Computed values

Crystal, Space group, Case, Theory, Remark, Surface energy per unit area [J m⁻²]
Au3NTi2, P-3m1, (0001) surface plane, r2SCAN meta-GGA, -, 1.01
Zr3Ta8C7, C2/m, (113) surface, r2SCAN meta-GGA, -, 2.20
MoBe2, I4/mmm, (110) surface, r2SCAN meta-GGA, -, 2.31
Nb3OsO, Im-3, (310) surface, r2SCAN meta-GGA, -, 1.89
CdCu2O4, I41/a, (211) surface plane, r²SCAN+U+rVV10, may be polar, 1.58
I12Mg7Te, R-3, (3-1-21) surface plane, r²SCAN+rVV10, -, 0.25
As2S2Se, C2/m, (20-1) surface plane, r²SCAN+rVV10, -, 0.30
B8Ba24HO24Sb7, Cm, (201) surface plane, r2SCAN meta-GGA, may be polar, 0.61
AuI12LiSc6, R-3, (21-31) surface plane, r²SCAN+rVV10, -, 0.29
LaNi2Zn3, Pnma, "(101) surface plane, no spin", r2SCAN meta-GGA, -, 1.00
AlGeIr3Zr2, R3m, (01-18) surface plane, GGA-PBEsol, may be polar, 2.03
MgMoN2, P63/mmc, (10-14) surface, r2SCAN meta-GGA, -, 2.86